Relaxed structures from a DFT study of a regular Si-O bond near the interface of amorphous SiO2 on β-Ga2O3(-201)

They can include metastable forms and reference structures, such as a clean host or a free molecule. Learned potentials proposed many of the starting structures, and made any amorphous part.

A reaction's end (FGa60HO156Si33), relaxed in r2SCAN:
251
Lattice="10.5862 0 0 0.3246 10.5813 0 0 0 27.0751" pbc="T T T"
Ga 4.102 6.852 0.321
Ga 8.002 0.598 0.383
Ga 10.271 2.891 0.661
Ga 1.763 4.769 0.699
O 9.793 1.107 0.847
O 3.519 5.172 0.839
O 5.831 7.183 0.912
O 8.054 9.399 0.906
O 1.441 3.026 1.113
O 8.963 6.531 1.061
O 2.071 0.324 1.235
Ga 6.381 8.847 1.345
O 10.764 8.878 1.281
O 6.948 1.645 1.419
O 3.04 8.006 1.405
O 4.124 2.382 1.486
O 6.302 4.478 1.464
O 5.139 10.118 1.542
O 9.076 3.862 1.588
O 0.838 5.982 1.697
Ga 4.564 4.095 2.221
Ga 0.162 0.079 2.294
Ga 7.447 3.24 2.32
Ga 6.594 6.107 2.333
Ga 9.039 8.464 2.288
Ga 5.324 1.218 2.357
Ga 2.482 2.1 2.417
Ga 1.482 7.548 2.449
Ga 3.533 9.611 2.444
Ga 9.699 5.464 2.55
O 7.212 8 2.989
O 0.796 1.532 3.32
O 1.713 9.318 3.345
O 9.534 10.057 3.274
O 2.985 3.686 3.404
O 5.085 5.681 3.388
O 10.048 7.287 3.426
O 3.493 0.75 3.474
O 5.79 2.877 3.467
O 7.959 5.313 3.459
O 6.376 0.098 3.646
O 8.54 2.278 3.664
O 0.141 4.38 3.74
O 4.551 8.537 3.69
O 2.328 6.536 3.801
Ga 8.042 0.606 4.185
Ga 10.235 2.685 4.214
Ga 1.852 4.819 4.25
Ga 4.056 6.871 4.277
Ga 6.209 9.043 4.277
Ga 1.545 9.427 5.242
Ga 3.416 0.942 5.32
Ga 5.597 3.087 5.276
Ga 7.775 5.231 5.304
Ga 9.939 7.325 5.297
O 5.101 1.412 5.884
O 7.287 3.557 5.874
O 9.467 5.653 5.899
O 1.032 7.774 5.864
O 3.222 9.842 5.856
O 0.054 0.048 6.014
O 6.581 6.428 6.019
O 8.725 8.52 5.99
O 7.894 0.722 6.059
O 2.258 2.152 6.082
O 10.096 2.817 6.082
O 4.438 4.264 6.082
O 1.682 4.92 6.109
O 3.853 7.034 6.116
O 6.02 9.172 6.095
Ga 9.393 10.046 7.043
Ga 6.101 0.366 7.132
Ga 0.702 1.567 7.093
Ga 8.306 2.465 7.082
Ga 2.897 3.675 7.127
Ga 10.511 4.55 7.116
Ga 5.055 5.798 7.109
Ga 2.087 6.671 7.093
Ga 7.203 7.93 7.11
Ga 4.238 8.806 7.128
O 9.504 1.225 8.091
O 3.279 5.418 8.125
O 0.542 6.085 8.137
O 5.452 7.554 8.1
O 2.688 8.204 8.119
O 7.622 9.683 8.084
O 4.862 10.36 8.125
O 6.784 1.881 8.179
O 1.107 3.32 8.162
O 8.956 3.953 8.18
O 10.416 8.958 8.249
O 1.709 0.494 8.323
O 6.105 4.727 8.318
O 8.254 6.823 8.292
O 3.925 2.617 8.378
Ga 9.944 7.286 8.834
Ga 7.781 5.156 8.914
Ga 1.518 9.399 8.863
Ga 3.384 0.95 8.98
Ga 5.603 3.071 8.968
Ga 9.346 1.356 9.934
Ga 0.95 3.439 10.039
Ga 3.125 5.54 9.979
Ga 5.266 7.686 9.963
Ga 7.427 9.834 9.951
O 6.991 8.106 10.405
O 9.151 10.261 10.405
O 4.822 5.981 10.469
O 0.414 1.784 10.583
O 2.631 3.891 10.613
O 9.819 7.324 10.686
O 4.179 8.935 10.681
O 1.317 9.441 10.695
O 5.971 0.38 10.812
O 3.149 1.158 10.791
O 5.617 3.249 10.822
O 7.659 5.216 10.786
O 2.023 6.786 10.762
O 10.353 4.591 10.928
O 8.314 2.302 11.264
Ga 7.976 7.056 11.61
Ga 10.22 9.188 11.605
Ga 0.489 6.197 11.694
Ga 2.69 8.383 11.747
Ga 5.746 4.937 11.799
Ga 1.487 0.712 11.904
Ga 6.423 1.852 11.968
Ga 3.548 2.811 12.006
Ga 8.768 4.15 11.989
Ga 4.662 10.465 11.957
O 8.646 8.668 12.465
O 10.381 0.18 12.645
O 6.368 6.492 12.63
O 2.938 10.017 12.694
O 4.764 1.601 12.787
O 4.205 4.428 12.823
O 0.699 7.884 12.826
Ga 9.124 1.419 12.939
O 1.932 2.32 12.928
O 8.978 5.972 12.947
O 1.418 5.174 13.011
O 3.652 7.297 13.003
O 6.986 3.72 13.154
O 5.694 9.389 13.182
O 7.474 0.764 13.341
O 9.687 3.116 13.348
Ga 7.472 9.532 13.539
Ga 3.101 5.69 13.575
Ga 0.845 3.552 13.734
Ga 5.383 7.651 13.724
Si 8.413 6.603 14.419
Si 0.556 7.921 14.46
O 7.374 7.87 14.527
Si 6.987 3.899 14.811
O 0.883 9.417 14.938
O 9.769 7.271 15.042
O 1.652 6.897 15.065
O 7.799 5.28 15.161
O 0.722 4.212 15.441
O 4.826 7.265 15.414
O 7.653 2.581 15.495
O 5.492 4.001 15.462
O 9.262 0.431 15.571
O 3.128 5.17 15.576
Si 1.496 5.519 15.928
Si 0.492 10.491 16.072
O 1.147 1.198 16.264
Si 8.116 1.304 16.362
O 3.237 2.838 16.434
Si 4.177 4.147 16.37
Si 4.858 8.093 16.756
O 3.912 9.44 16.807
O 6.876 0.398 16.889
O 6.388 8.541 17.133
Si 2.109 2.052 17.286
O 0.97 5.939 17.372
O 0.496 9.624 17.427
O 8.948 1.769 17.659
O 4.466 4.714 17.849
O 4.252 7.253 18.02
Si 6.753 9.848 18.002
O 2.981 1.086 18.215
O 8 4.128 18.184
O 1.273 2.992 18.317
Si 3.801 10.151 18.273
Si 10.755 6.286 18.737
O 9.131 6.397 18.659
Si 8.431 2.719 18.84
Si 4.85 5.983 18.805
O 6.459 6.175 18.823
O 5.356 10.189 18.814
Si 0.988 9.243 18.92
O 7.989 9.572 19.03
Si 7.869 5.47 19.086
O 2.58 9.461 19.122
O 0.716 7.694 19.257
O 7.111 2.079 19.525
Si 0.598 3.481 19.715
O 9.688 2.873 19.84
O 0.541 5.095 19.751
O 10.556 10.12 19.846
F 4.6 3.189 19.933
O 4.274 5.994 20.323
Si 9.01 9.807 20.279
O 7.897 4.996 20.634
H 4.208 2.81 20.707
Si 6.948 1.524 21.045
O 1.361 3.064 21.059
O 8.123 0.438 21.17
O 5.513 0.815 21.332
O 9.108 8.543 21.296
O 3.332 10.212 21.734
Si 4.38 5.618 21.909
O 3.528 2.255 22.049
O 7.282 2.745 22.04
Si 7.281 4.364 21.995
Si 4.134 0.755 22.171
O 5.729 4.768 22.153
Si 2.323 3.322 22.319
O 3.047 4.761 22.308
O 0.881 8.752 22.543
Si 9.815 8.632 22.76
Si 2.157 9.738 22.823
O 4.473 6.882 22.924
O 8.245 4.9 23.168
O 1.195 0.568 23.259
O 9.286 9.979 23.508
O 9.303 7.322 23.564
O 4.46 0.561 23.737
O 1.52 3.054 23.718
Si 8.249 6.203 24.127
O 3.039 9.177 24.051
O 6.713 6.636 24.246
Si 0.945 1.681 24.384
Si 5.208 7.194 24.369
O 5.533 8.785 24.583
O 9.952 1.579 24.732
Si 4.382 9.885 24.662
Si 9.007 0.23 24.893
O 8.699 5.785 25.606
O 4.278 6.726 25.59
O 7.692 0.728 25.659
O 1.7 1.377 25.797
O 9.929 9.693 25.923
O 4.091 10.413 26.162
O 10.801 7.215 26.307
O 1.802 9.342 26.351
Si 2.263 0.132 26.687
O 10.705 4.626 26.716
Si 0.364 8.761 26.707
Si 9.771 6.026 26.769

A reaction's end (FGa60HO156Si33), relaxed in r2SCAN:
251
Lattice="10.5862 0 0 0.3246 10.5813 0 0 0 27.0751" pbc="T T T"
Ga 4.094 6.848 0.314
Ga 7.994 0.599 0.379
Ga 10.259 2.897 0.653
Ga 1.757 4.768 0.696
O 9.781 1.113 0.847
O 3.511 5.17 0.84
O 5.822 7.181 0.906
O 8.046 9.399 0.895
O 1.426 3.03 1.119
O 8.967 6.553 1.068
O 2.069 0.331 1.227
Ga 6.374 8.846 1.334
O 10.766 8.889 1.273
O 6.937 1.645 1.414
O 3.029 8.004 1.394
O 4.113 2.381 1.479
O 6.291 4.479 1.461
O 5.129 10.115 1.531
O 9.063 3.87 1.578
O 0.827 5.983 1.69
Ga 4.554 4.091 2.218
Ga 0.149 0.079 2.287
Ga 5.313 1.215 2.347
Ga 7.437 3.24 2.312
Ga 6.58 6.108 2.332
Ga 9.032 8.455 2.27
Ga 2.472 2.095 2.41
Ga 1.472 7.548 2.442
Ga 3.522 9.61 2.431
Ga 9.688 5.464 2.551
O 7.201 7.998 2.98
O 0.786 1.525 3.319
O 1.703 9.316 3.338
O 9.52 10.052 3.264
O 2.976 3.68 3.401
O 5.073 5.678 3.387
O 10.041 7.286 3.422
O 3.483 0.746 3.466
O 5.777 2.874 3.461
O 7.947 5.312 3.455
O 6.361 0.096 3.639
O 8.528 2.275 3.655
O 10.716 4.377 3.735
O 4.537 8.535 3.681
O 2.315 6.532 3.794
Ga 8.029 0.602 4.173
Ga 10.223 2.68 4.206
Ga 1.841 4.815 4.243
Ga 4.041 6.869 4.27
Ga 6.196 9.04 4.267
Ga 1.526 9.421 5.232
Ga 3.398 0.935 5.311
Ga 5.577 3.08 5.268
Ga 7.757 5.224 5.298
Ga 9.921 7.321 5.29
O 5.081 1.406 5.879
O 7.266 3.551 5.868
O 9.448 5.648 5.893
O 1.014 7.769 5.858
O 3.202 9.837 5.85
O 0.032 0.04 6.004
O 7.872 0.716 6.05
O 6.56 6.418 6.014
O 8.704 8.512 5.983
O 2.238 2.144 6.074
O 10.075 2.811 6.074
O 4.418 4.256 6.076
O 1.663 4.913 6.102
O 3.832 7.027 6.109
O 5.999 9.163 6.086
Ga 9.37 10.04 7.033
Ga 6.08 0.359 7.125
Ga 0.679 1.56 7.081
Ga 8.282 2.457 7.073
Ga 2.876 3.667 7.118
Ga 10.49 4.542 7.107
Ga 5.034 5.788 7.102
Ga 2.066 6.663 7.085
Ga 7.18 7.921 7.101
Ga 4.217 8.796 7.118
O 9.479 1.216 8.081
O 3.256 5.41 8.119
O 0.521 6.077 8.13
O 5.427 7.541 8.092
O 2.666 8.196 8.112
O 7.598 9.673 8.076
O 4.842 10.347 8.117
O 6.761 1.874 8.179
O 1.083 3.309 8.152
O 8.932 3.944 8.17
O 10.391 8.951 8.24
O 1.684 0.486 8.313
O 6.079 4.72 8.319
O 8.228 6.812 8.283
O 3.905 2.607 8.368
Ga 9.919 7.277 8.818
Ga 7.758 5.146 8.909
Ga 1.493 9.391 8.851
Ga 3.362 0.939 8.963
Ga 5.577 3.064 8.968
Ga 9.306 1.346 9.922
Ga 7.396 9.816 9.942
Ga 0.917 3.422 10.027
Ga 3.091 5.522 9.972
Ga 5.233 7.663 9.952
O 6.957 8.088 10.393
O 9.119 10.25 10.396
O 4.782 5.964 10.477
O 0.374 1.769 10.575
O 2.604 3.865 10.593
O 9.786 7.314 10.671
O 4.148 8.909 10.678
O 1.287 9.435 10.684
O 5.943 0.362 10.81
O 3.124 1.131 10.774
O 5.573 3.24 10.828
O 7.624 5.204 10.782
O 1.992 6.773 10.759
O 10.301 4.576 10.888
O 8.27 2.286 11.257
Ga 7.939 7.04 11.599
Ga 10.185 9.172 11.594
Ga 0.444 6.177 11.667
Ga 2.659 8.364 11.741
Ga 5.694 4.921 11.818
Ga 1.454 0.677 11.873
Ga 4.626 10.45 11.943
Ga 6.39 1.835 11.963
Ga 3.517 2.795 11.995
Ga 8.731 4.134 11.973
O 8.603 8.658 12.444
O 10.351 0.154 12.646
O 6.331 6.478 12.627
O 2.904 9.995 12.683
O 4.732 1.586 12.779
O 4.147 4.419 12.848
O 0.654 7.88 12.81
Ga 9.095 1.396 12.933
O 1.909 2.268 12.897
O 1.381 5.097 12.92
O 8.948 5.969 12.941
O 3.605 7.287 13.031
O 6.945 3.72 13.164
O 5.651 9.376 13.171
O 7.442 0.753 13.348
O 9.649 3.099 13.326
Ga 7.43 9.523 13.516
Ga 3.008 5.684 13.57
Ga 0.82 3.497 13.681
Ga 5.344 7.637 13.712
Si 8.377 6.61 14.408
Si 0.514 7.885 14.446
O 7.332 7.871 14.507
Si 6.967 3.907 14.819
O 1.526 6.709 14.912
O 9.708 7.308 15.045
O 0.895 9.346 14.993
O 7.785 5.286 15.162
O 0.775 4.073 15.408
O 4.876 7.275 15.44
O 7.637 2.589 15.505
O 5.486 4.042 15.502
O 9.322 0.493 15.554
O 3.104 5.207 15.694
Si 1.432 5.43 15.926
Si 0.514 10.472 16.088
O 1.244 1.119 16.3
Si 8.148 1.32 16.358
O 3.267 2.832 16.435
Si 4.17 4.16 16.411
Si 5.014 8.126 16.753
O 4.139 9.511 16.819
O 6.931 0.375 16.879
F 2.198 7.809 17.044
O 6.536 8.493 17.19
Si 2.168 2.024 17.305
O 0.733 5.791 17.311
O 0.394 9.694 17.483
H 2.92 7.516 17.606
O 8.941 1.792 17.674
O 4.473 4.67 17.932
O 4.347 7.264 18.03
Si 6.862 9.841 18.026
O 3.124 1.133 18.244
O 8.066 4.176 18.205
O 1.312 2.953 18.329
Si 3.924 10.192 18.289
Si 10.742 6.278 18.744
Si 4.891 5.962 18.842
O 9.128 6.466 18.774
Si 8.453 2.752 18.858
O 6.482 6.17 18.867
Si 1.044 9.232 18.893
O 5.472 10.173 18.862
O 8.113 9.595 19.025
Si 7.902 5.486 19.145
O 2.647 9.49 19.054
O 0.789 7.668 19.226
O 7.102 2.175 19.56
Si 0.634 3.47 19.721
O 0.576 5.088 19.744
O 9.72 2.871 19.849
O 10.672 10.087 19.913
O 4.281 5.947 20.336
Si 9.105 9.827 20.295
O 7.909 4.978 20.676
O 8.19 0.484 21.133
Si 6.985 1.544 21.064
O 1.407 3.063 21.056
O 5.544 0.85 21.314
O 9.136 8.566 21.316
O 3.347 10.271 21.727
Si 4.387 5.61 21.943
Si 7.296 4.353 22.042
O 3.571 2.299 22.125
O 7.324 2.737 22.094
Si 4.165 0.815 22.165
O 5.731 4.739 22.152
Si 2.358 3.33 22.328
O 3.037 4.797 22.338
O 0.909 8.773 22.566
Si 9.845 8.65 22.779
Si 2.183 9.776 22.819
O 4.509 6.894 22.924
O 8.256 4.91 23.204
O 1.201 0.589 23.275
O 9.298 10.001 23.508
O 9.322 7.34 23.579
O 4.542 0.547 23.715
O 1.508 3.086 23.712
O 3.077 9.203 24.034
Si 8.264 6.226 24.145
O 6.726 6.649 24.25
Si 0.945 1.715 24.384
Si 5.22 7.202 24.385
O 5.544 8.783 24.64
O 9.951 1.605 24.737
Si 4.414 9.909 24.657
Si 9.015 0.251 24.894
O 8.701 5.814 25.627
O 4.277 6.704 25.584
O 7.694 0.738 25.656
O 1.693 1.411 25.803
O 9.936 9.708 25.921
O 4.096 10.461 26.145
O 0.231 7.229 26.31
O 1.813 9.364 26.336
Si 2.268 0.159 26.675
O 10.704 4.635 26.713
Si 0.377 8.778 26.699
Si 9.784 6.044 26.779

A reaction's end (FGa60HO156Si33), relaxed in r2SCAN:
251
Lattice="10.5862 0 0 0.3246 10.5813 0 0 0 27.0751" pbc="T T T"
Ga 4.109 6.829 0.3
Ga 8.014 0.594 0.374
Ga 10.293 2.883 0.623
Ga 1.79 4.753 0.685
O 9.808 1.101 0.822
O 3.539 5.157 0.855
O 5.838 7.168 0.883
O 8.067 9.39 0.877
O 8.994 6.528 1.024
O 1.447 3.025 1.131
O 2.089 0.325 1.196
O 10.777 8.888 1.232
Ga 6.393 8.834 1.299
O 6.964 1.637 1.413
O 6.317 4.469 1.447
O 3.043 8.001 1.36
O 4.138 2.373 1.468
O 5.152 10.109 1.49
O 9.095 3.852 1.554
O 0.853 5.976 1.666
Ga 4.584 4.079 2.213
Ga 9.057 8.45 2.245
Ga 0.175 0.07 2.258
Ga 5.337 1.204 2.327
Ga 7.468 3.236 2.298
Ga 6.605 6.1 2.311
Ga 2.499 2.084 2.401
Ga 1.495 7.541 2.413
Ga 3.544 9.603 2.389
Ga 9.716 5.451 2.515
O 7.224 7.985 2.954
O 9.545 10.044 3.241
O 0.814 1.506 3.308
O 1.726 9.304 3.308
O 3.511 0.729 3.444
O 5.805 2.866 3.448
O 3.009 3.662 3.404
O 7.978 5.3 3.431
O 5.106 5.67 3.379
O 10.063 7.277 3.394
O 6.384 0.085 3.619
O 8.555 2.269 3.643
O 4.559 8.528 3.649
O 0.155 4.37 3.716
O 2.341 6.523 3.769
Ga 8.054 0.593 4.149
Ga 10.254 2.671 4.184
Ga 1.868 4.806 4.222
Ga 4.066 6.864 4.247
Ga 6.218 9.027 4.24
Ga 1.559 9.408 5.204
Ga 3.432 0.921 5.289
Ga 5.61 3.068 5.253
Ga 7.792 5.21 5.274
Ga 9.954 7.306 5.263
O 1.046 7.756 5.836
O 3.234 9.823 5.829
O 5.113 1.393 5.861
O 7.3 3.54 5.854
O 9.481 5.636 5.875
O 0.07 0.024 5.989
O 7.907 0.701 6.029
O 6.598 6.402 5.999
O 8.741 8.497 5.967
O 2.275 2.128 6.061
O 10.112 2.798 6.056
O 4.453 4.242 6.064
O 1.696 4.901 6.085
O 3.866 7.016 6.089
O 6.033 9.149 6.063
Ga 9.407 10.023 7.011
Ga 6.115 0.344 7.103
Ga 0.717 1.544 7.062
Ga 8.32 2.443 7.052
Ga 2.912 3.653 7.1
Ga 10.526 4.529 7.088
Ga 5.07 5.776 7.081
Ga 2.099 6.651 7.065
Ga 7.217 7.907 7.08
Ga 4.25 8.784 7.098
O 9.517 1.2 8.062
O 1.121 3.297 8.138
O 3.292 5.398 8.1
O 0.555 6.064 8.112
O 5.465 7.532 8.074
O 2.701 8.182 8.095
O 7.633 9.66 8.058
O 4.875 10.336 8.099
O 6.799 1.858 8.157
O 8.972 3.929 8.155
O 10.424 8.939 8.229
O 1.719 0.473 8.303
O 6.114 4.706 8.301
O 8.262 6.802 8.273
O 3.937 2.596 8.359
Ga 9.955 7.264 8.805
Ga 1.529 9.376 8.835
Ga 5.616 3.047 8.945
Ga 7.794 5.131 8.886
Ga 3.397 0.926 8.952
Ga 9.355 1.328 9.901
Ga 5.28 7.658 9.934
Ga 7.435 9.809 9.924
Ga 0.964 3.408 10.011
Ga 3.138 5.511 9.951
O 7.002 8.082 10.389
O 9.158 10.237 10.39
O 4.831 5.956 10.451
O 0.42 1.756 10.563
O 2.642 3.865 10.594
O 2.038 6.756 10.737
O 9.831 7.294 10.661
O 4.194 8.906 10.66
O 1.328 9.411 10.672
O 5.982 0.353 10.795
O 3.159 1.128 10.767
O 5.621 3.222 10.804
O 7.67 5.185 10.761
O 10.367 4.56 10.905
O 8.323 2.275 11.235
Ga 7.99 7.024 11.583
Ga 10.231 9.156 11.581
Ga 0.506 6.163 11.663
Ga 2.705 8.352 11.719
Ga 5.751 4.909 11.777
Ga 1.499 0.678 11.875
Ga 4.674 10.434 11.933
Ga 6.429 1.826 11.953
Ga 3.558 2.781 11.982
Ga 8.781 4.121 11.961
O 8.664 8.63 12.45
O 10.394 0.147 12.627
O 6.383 6.458 12.61
O 2.949 9.984 12.671
O 4.77 1.57 12.769
O 4.214 4.399 12.816
O 0.71 7.837 12.802
Ga 9.133 1.39 12.888
O 1.943 2.285 12.903
O 8.981 5.932 12.924
O 1.429 5.138 12.991
O 3.662 7.267 12.98
O 6.989 3.67 13.141
O 5.706 9.358 13.167
O 7.488 0.732 13.316
O 9.694 3.083 13.323
Ga 7.487 9.498 13.516
Ga 3.107 5.664 13.559
Ga 0.854 3.514 13.706
Ga 5.395 7.617 13.697
Si 8.415 6.558 14.396
Si 0.564 7.86 14.434
O 7.387 7.833 14.512
Si 6.992 3.849 14.796
O 0.872 9.361 14.911
O 1.672 6.841 15.039
O 9.783 7.206 15.022
O 7.797 5.236 15.139
O 0.746 4.16 15.421
O 4.825 7.2 15.378
O 7.664 2.536 15.494
O 5.5 3.942 15.462
O 9.229 0.352 15.577
O 3.144 5.117 15.617
Si 1.509 5.469 15.919
Si 0.479 10.448 16.029
O 1.105 1.182 16.189
Si 8.093 1.246 16.357
O 3.247 2.74 16.397
Si 4.181 4.055 16.366
Si 4.832 7.997 16.738
O 3.86 9.327 16.81
O 6.832 0.348 16.856
O 6.347 8.479 17.122
Si 2.07 2.004 17.229
O 0.956 5.907 17.346
O 0.563 9.603 17.396
O 8.907 1.679 17.679
O 4.478 4.532 17.89
O 4.232 7.109 17.979
Si 6.723 9.795 17.967
O 8.132 4.116 18.132
O 2.879 0.99 18.171
Si 3.776 10.089 18.245
O 1.274 2.968 18.267
O 9.13 6.414 18.649
O 6.477 6.093 18.701
Si 10.747 6.249 18.715
Si 8.459 2.701 18.83
Si 4.879 5.86 18.768
O 5.324 10.154 18.778
Si 0.963 9.203 18.898
Si 7.896 5.439 19.041
O 7.962 9.522 18.985
O 0.716 7.656 19.228
O 2.586 9.362 19.15
O 7.072 2.2 19.513
Si 0.624 3.436 19.693
O 0.518 5.05 19.719
O 9.723 2.801 19.83
O 10.525 10.083 19.798
Si 8.972 9.787 20.238
O 4.362 5.826 20.292
H 2.892 8.338 20.422
O 7.861 4.969 20.587
Si 6.933 1.569 21.013
O 1.448 3.039 21.002
O 8.086 0.455 21.065
O 5.466 0.929 21.226
F 2.797 7.863 21.239
O 9.059 8.559 21.288
O 3.28 10.374 21.677
Si 4.392 5.581 21.918
O 7.352 2.735 22.043
Si 7.289 4.353 21.983
Si 4.133 0.85 22.147
O 3.567 2.341 22.236
O 5.721 4.68 22.153
Si 2.331 3.355 22.323
O 3.005 4.823 22.307
O 0.799 8.855 22.57
Si 9.755 8.692 22.763
Si 2.159 9.757 22.771
O 4.572 6.837 22.924
O 8.262 4.949 23.114
O 1.229 0.573 23.32
O 9.171 10.04 23.472
O 4.6 0.459 23.64
O 9.259 7.382 23.577
O 1.428 3.108 23.674
O 3.09 9.15 23.943
Si 8.262 6.21 24.128
O 6.725 6.585 24.34
Si 0.917 1.726 24.372
Si 5.219 7.144 24.401
Si 4.406 9.863 24.602
O 9.921 1.6 24.71
O 5.524 8.726 24.678
Si 8.972 0.257 24.87
O 8.774 5.744 25.569
O 4.243 6.645 25.576
O 7.675 0.749 25.667
O 1.654 1.464 25.813
O 9.914 9.686 25.86
O 4.065 10.483 26.062
O 0.251 7.226 26.277
O 1.794 9.395 26.281
Si 2.255 0.183 26.632
O 0.167 4.618 26.694
Si 9.823 6.023 26.74
Si 0.371 8.782 26.652
